Computed values

Q: What does r2SCAN give for FeSi-type CoGe (no spin)?
A: The heat of formation is -0.02 eV per atom.

Task: estimate the r2SCAN result for Ti5ZnGa3 (space group P63/mcm).
Answer: ρ_calc 6.01 g/cc, decomposition energy ΔEd (compound minus competing phases) 16 meV atom⁻¹, E_coh 4.16 eV per atom and N(EF) 0.66 per eV per atom